Computed values

At the r2SCAN molecular dynamics level, the recoil ejection of SiHF from the surface of H-passivated Si0.5Ge0.5(100)-2×1 (one H on every dimer atom) after an uptake of 3.3 HF/nm² (1.22 nm² cell, 0 K, one simulation of a 5.479 eV kick along the outward normal to the whole SiHF unit, which is anchored by 2 Si-Ge bonds and whose Si sits 3.13 Å below the top atom) shows a PE gain (t = 11.8 fs) of 0.86 eV, a PE gain (t = 23.8 fs) of 2.10 eV, a PE gain (t = 40.3 fs) of 3.18 eV, a PE gain (t = 65.8 fs) of 3.95 eV, a PE gain (t = 106.3 fs) of 4.31 eV and a PE gain (t = 154.28 fs) of 4.53 eV.